Computed values

| formula | space group | method | remark | volume [Å³ per atom] |
|---|---|---|---|---|
| orthorhombic C$_{16}$H$_{8}$Te$_{3}$ | No. 19 | r2SCAN+rVV10 | - | 13.4 |
| cubic CuIrMnZn | No. 216 | DFT (r2SCAN) | not the ground state | 13.5 |
| tetragonal Ba$_{4}$BrSbTe$_{2}$ | No. 139 | DFT (PBEsol) | - | 41.1 |
| tetragonal Au$_{2}$CaSn$_{7}$ | No. 139 | r2SCAN+rVV10 | - | 25.8 |